Calculated properties

According to r2SCAN+U, VOCl in I4/m, No. 87 has a shear modulus G of 36 GPa and a Young's modulus E of 91 GPa.